At the r²SCAN+rVV10 level, glassy Si0.88B0.12OxNy (N/(N+O) = 0.25) (remark: a learned potential made the glass) shows a density of 2.430 g/cm³, a Young's modulus of elasticity of 101 GPa, a mean coordination of the cations of 3.86, a mean nearest-neighbour bond distance of 1.638 Å and an energy of formation ΔE_f of -2.34 eV/atom.
At the r2SCAN level, glassy B0.5Y0.32Al0.18O1.5 (remark: a learned potential made the glass) shows a static dielectric constant of 9.34.
According to r²SCAN with HSE06's shift, glassy Hf0.83Lu0.17OxNy (N/(N+O) = 0.5) (remark: a learned potential made the glass) has a calculated Tauc gap of 3.23 eV and a n at 633 nm of 2.492.
According to r2SCAN, glassy Si0.7Al0.2Ca0.1O1.8 (remark: a learned potential made the glass) has a static dielectric constant of 5.19.